Computed values

1. (100) η-UO<sub>3</sub> surface, 13.0 Å thick film: N12 (remark: doubtful: it includes the strain energy of another functional's geometry) surface energy per unit area 0.51 J/m2